With hybrid DFT (HSE06), we obtain for a neutral Ca-on-Zn antisite defect in Ca1 La1 Zn1 (I4mm) (27-atom cell, from the pure elements) (remark: doubtful: it includes the strain energy of another functional's geometry) a formation energy of 1.59 eV.
With DFT (r2SCAN), we obtain for Ca1 Ru1 Y2 (P4/mmm) a formation energy of -0.24 eV/atom.